Computed values

At the r²SCAN+SOC level, negative charge carriers (e⁻) in eitelite Na$_{2}$Mg(CO$_{3}$)$_{2}$ shows a thermopower S with 1e+18 carriers/cm³ at 900 K of -670 μV K⁻¹, a thermopower S with 1e+19 carriers/cm³ at 900 K of -472 μV K⁻¹, a thermopower S with 1e+20 carriers/cm³ at 900 K of -278 μV K⁻¹ and a thermopower S with 1e+21 carriers/cm³ at 900 K of -109 μV K⁻¹.

At the HSE06+SOC level, electrons in BaAlSiH (P3m1) shows a thermopower S with 1e+18 carriers/cm³ at 900 K of -654 μV K⁻¹, a thermopower S with 1e+19 carriers/cm³ at 900 K of -467 μV K⁻¹, a thermopower S with 1e+20 carriers/cm³ at 900 K of -271 μV K⁻¹ and a thermopower S with 1e+21 carriers/cm³ at 900 K of -99 μV K⁻¹.

According to HSE06+SOC, holes in the valence band of ZnInGaSe$_{4}$ (#82) has a thermopower S with 1e+18 carriers/cm³ at 900 K of 686 μV K⁻¹, a thermopower S with 1e+19 carriers/cm³ at 900 K of 488 μV K⁻¹, a thermopower S with 1e+20 carriers/cm³ at 900 K of 296 μV K⁻¹ and a thermopower S with 1e+21 carriers/cm³ at 900 K of 136 μV K⁻¹.

According to r²SCAN+SOC, holes in YCuMgSe3 (P21/m) (remark: The undoped crystal's own electrons and holes change the coefficient by 10 μV/K or more up to 10¹⁸ per cm³ at 900 K, and the second set's often at heavier doping and lower temperature too. Those values hang on the gap, and on giving electrons and holes the same relaxation time. r2SCAN usually makes a gap too narrow. HSE06 gives these bands a gap of 1.54 eV) has a thermopower S with 1e+18 carriers/cm³ at 900 K of 463 μV K⁻¹, a thermopower S with 1e+19 carriers/cm³ at 900 K of 473 μV K⁻¹, a thermopower S with 1e+20 carriers/cm³ at 900 K of 278 μV K⁻¹ and a thermopower S with 1e+21 carriers/cm³ at 900 K of 90 μV K⁻¹.

At the r²SCAN+SOC level, holes in the valence band of YMoN$_{3}$ (#11) shows a thermopower S with 1e+18 carriers/cm³ at 900 K of 773 μV K⁻¹, a thermopower S with 1e+19 carriers/cm³ at 900 K of 576 μV K⁻¹, a thermopower S with 1e+20 carriers/cm³ at 900 K of 378 μV K⁻¹ and a thermopower S with 1e+21 carriers/cm³ at 900 K of 188 μV K⁻¹.

At the r²SCAN+SOC level, holes in the valence band of CsAuF$_{6}$ (#148) (remark: The holes are so heavy that they may hop rather than move in bands, which the calculation assumes) shows a thermopower S with 1e+18 carriers/cm³ at 900 K of 834 μV K⁻¹, a thermopower S with 1e+19 carriers/cm³ at 900 K of 636 μV K⁻¹, a thermopower S with 1e+20 carriers/cm³ at 900 K of 437 μV K⁻¹ and a thermopower S with 1e+21 carriers/cm³ at 900 K of 236 μV K⁻¹.

At the HSE06+SOC level, negative charge carriers (e⁻) in Bi$_{2}$Sn$_{4}$Se$_{7}$ (#12) shows a thermopower S with 1e+18 carriers/cm³ at 900 K of -43 μV K⁻¹, a thermopower S with 1e+19 carriers/cm³ at 900 K of -45 μV K⁻¹, a thermopower S with 1e+20 carriers/cm³ at 900 K of -61 μV K⁻¹ and a thermopower S with 1e+21 carriers/cm³ at 900 K of -58 μV K⁻¹.

According to HSE06+SOC, holes in Ag2SnSiS4 (Pmn21) has a thermopower S with 1e+18 carriers/cm³ at 900 K of 708 μV K⁻¹, a thermopower S with 1e+19 carriers/cm³ at 900 K of 509 μV K⁻¹, a thermopower S with 1e+20 carriers/cm³ at 900 K of 312 μV K⁻¹ and a thermopower S with 1e+21 carriers/cm³ at 900 K of 124 μV K⁻¹.